Calculated properties

monoclinic ZrO2, C interstitial defect (C_i), spin magnetic moments of 0 and 1 μB in charge states 0 and -1, respectively, metastable in charge state 0 | DD-r2SCAN (remark: one charge is never the lowest (negative U)) | (0/-) CTL above the VBM 4.01 eV | (0/-) CTL below the CBM 2.00 eV
monoclinic BiSbTe3 [P2/m], W interstitial defect (W_i), ordered phase of the alloy | DD-RSH-CAM (remark: an unsure finite-size correction; a lower state may be missing; spin-orbit coupling matters here, and is left out; less sure for a partly filled d or f shell; this method missed its lab check) | (3+/2+) CTL above the VBM 0.33 eV | (3+/2+) CTL below the CBM 0.14 eV | (2+/0) CTL above the VBM 0.38 eV | (2+/0) CTL below the CBM 0.09 eV
zinc-blende ZnSe [F-43m], vacancy of Se, net spin 1 μB at charge +1 and 0 μB at charge 0 | HSE06 (remark: one charge is never the lowest (negative U)) | (+/0) CTL above the VBM 0.93 eV | (+/0) CTL below the CBM 1.49 eV
zinc-blende AlP, Rh dopant on an Al site (Rh_Al) | r2SCAN with HSE06 band edges + a polaron self-interaction correction (remark: less sure for a partly filled d or f shell) | (+/0) CTL above the VBM 0.93 eV | (+/0) CTL below the CBM 1.36 eV
bixbyite Y2O3, Sc dopant on an Y site (Sc_Y), most stable geometry for each charge state | r2SCAN (remark: not checked against measurements) | (0/-) CTL above the VBM 4.63 eV | linear pressure coefficient of ε(0/-1) − E_VBM 21 meV/GPa | shift per unit pressure of the (0/-1) trap depth measured from the conduction band edge, EC − ET 6 meV/GPa
zircon (ZrSiO4), Zr vacancy (V_Zr), spin magnetic moments of 2 and 1 μB in charge states +2 and +1, respectively | DD-r2SCAN | (2+/+) CTL above the VBM 1.52 eV | (2+/+) CTL below the CBM 6.16 eV
an adatom of Al on free-standing monolayer GeS (puckered) | rev-vdW-DF2 (remark: the same atoms are lower as another defect; such values missed their lab check) | (+/0) CTL above the VBM 1.09 eV | (+/0) CTL below the CBM 0.56 eV | (+1/0) transition level referenced to vacuum -4.06 eV
antiferrodistortive SrTiO3, Rh dopant on a Ti site (Rh_Ti), spin magnetic moments of 2 and 1 μB in charge states +1 and 0, respectively | HSE06 (remark: depends on the cell's size; may include a distortion of the host itself) | (+/0) CTL above the VBM 0.95 eV | (+/0) CTL below the CBM 2.41 eV
α-Al2O3, W dopant on an Al site (W_Al), spin magnetic moments of 1 and 2 μB in charge states +2 and +1, respectively | HISS (remark: a lower state was found; this method missed its lab check) | (2+/+) CTL above the VBM 3.62 eV | (2+/+) CTL below the CBM 5.82 eV
cubic magnesium zinc selenide (MgZn7Se8) [F-43m], I dopant on a Se site (I_Se), site 16e of an ordered alloy, 4 Zn neighbours, ⟨d⟩ = 2.47 Å | r2SCAN with HSE06 band edges + a hydrogenic model with r2SCAN's band mass (remark: the host's gap may be too narrow; this method missed its lab check) | (+/0) CTL above the VBM 2.47 eV | (+/0) CTL below the CBM 0.02 eV
Ga7AlAs8 [F-43m], Bi on Ga's site, an ordered alloy, on the 4a site with 4 As neighbours at a mean 2.46 Å | HSE06 (remark: spin-orbit coupling matters here, and is left out) | (2+/+) CTL above the VBM 0.40 eV | (2+/+) CTL below the CBM 1.08 eV | (+/0) CTL above the VBM 0.89 eV | (+/0) CTL below the CBM 0.59 eV
zinc-blende GaSb [F-43m], Pb on Ga's site | HSE06 + a hydrogenic model with r2SCAN's band mass (remark: an unsure finite-size correction; spin-orbit coupling matters here, and is left out; this method missed its lab check) | (+/0) CTL above the VBM 0.88 eV | (+/0) CTL below the CBM 0.00 eV
rhombohedral lead zirconium titanium oxide (Pb2ZrTiO6) [R3m], Co dopant on a Ti site (Co_Ti) | r2SCAN with HSE06 band edges (remark: less sure for a partly filled d or f shell; the host's gap is unsure; this method missed its lab check) | (+/0) CTL above the VBM 0.60 eV | (+/0) CTL below the CBM 3.27 eV | (0/-) CTL above the VBM 0.88 eV | (0/-) CTL below the CBM 3.00 eV | (-/2-) CTL above the VBM 2.02 eV | (-/2-) CTL below the CBM 1.86 eV
Pb on Sn's site in free-standing monolayer 1T-SnSe2 | HSE06 (remark: the defect holds the carrier little better than the perfect sheet does; such values missed their lab check) | (2+/+) CTL above the VBM -0.03 eV | (2+/+) CTL below the CBM 1.56 eV | (+2/+1) transition level referenced to vacuum -6.61 eV | (+/0) CTL above the VBM -0.01 eV | (+/0) CTL below the CBM 1.54 eV | (+1/0) transition level referenced to vacuum -6.59 eV
luzonite Ga3AlAs4 [P-43m], vanadium (V, which isn't a vacancy) on Ga's site, an ordered alloy | HSE06 (remark: less sure for a partly filled d or f shell; this method missed its lab check) | (0/-) CTL above the VBM 1.33 eV | (0/-) CTL below the CBM 0.35 eV
monoclinic scandium aluminum nitride (ScAl7N8) [Cm], Cd dopant on a Sc site (Cd_Sc), ordered phase of the alloy | HSE06 (remark: the host's gap may be too narrow; not checked against measurements) | (0/-) CTL above the VBM 1.17 eV | (0/-) CTL below the CBM 4.18 eV
B-Nb2O5, Sc dopant on a Nb site (Sc_Nb) | r2SCAN with HSE06 band edges (remark: less sure for a partly filled d or f shell; the host's gap is unsure) | (0/2-) CTL above the VBM 1.28 eV
cubic InP [F-43m], Se dopant on a P site paired with a H interstitial defect (Se_P–H_i), most stable geometry for each charge state | HSE06 (remark: the pair may not be bound) | (2+/0) CTL above the VBM 0.82 eV | linear pressure coefficient of ε(+2/0) − E_VBM -42 meV/GPa | shift per unit pressure of the (+2/0) trap depth measured from the conduction band edge, EC − ET 131 meV/GPa
Mo interstitial in hydrogenated amorphous silicon carbonitride (a-SiCN:H, 21 at.% H), lowest-energy site per supercell, averaged over supercells | PBEsol on r2SCAN geometries (remark: not checked against measurements; the glass is a bond-switching model; the guest binds to a flaw of the glass in some cells; this method may prefer other sites; inside a band) | (3+/+) CTL above the VBM -0.11 eV
monoclinic HfO2, Si dopant on a Hf site paired with a Si dopant on a Hf site (Si_Hf–Si_Hf), spin magnetic moments of 1 and 0 μB in charge states -1 and -2, respectively | HISS (remark: one charge is never the lowest (negative U); this method missed its lab check) | (-/2-) CTL above the VBM 5.52 eV | (-/2-) CTL below the CBM 1.06 eV
CaF2 [Fm-3m], La on Ca's site, net spin 0 μB at charge +1 and 1 μB at charge 0 | DD-r2SCAN | (+/0) CTL above the VBM 10.95 eV | (+/0) CTL below the CBM 1.81 eV
zinc-blende GaAs, B dopant on a Ga site paired with a Ga-on-As antisite defect (B_Ga–Ga_As), most stable geometry for each charge state | HSE06 (remark: the spin is unsure) | (+/0) CTL above the VBM 0.20 eV | linear pressure coefficient of ε(+1/0) − E_VBM -16 meV/GPa | shift per unit pressure of the (+1/0) trap depth measured from the conduction band edge, EC − ET 133 meV/GPa
zinc-blende ZnS, Ag dopant on a Zn site paired with a H interstitial defect (Ag_Zn–H_i), most stable geometry for each charge state | r2SCAN (remark: one charge would lose its carrier to a band; not checked against measurements) | (+/0) CTL above the VBM -0.09 eV | linear pressure coefficient of ε(+1/0) − E_VBM -9 meV/GPa | shift per unit pressure of the (+1/0) trap depth measured from the conduction band edge, EC − ET 68 meV/GPa
diamond (C), lattice vacancy paired with a H interstitial defect (V_C–H_i), spin magnetic moments of 0 and 1 μB in charge states +1 and 0, respectively | HSE06 (remark: may be a broken-symmetry spin state) | (+/0) CTL above the VBM 0.56 eV | (+/0) CTL below the CBM 4.73 eV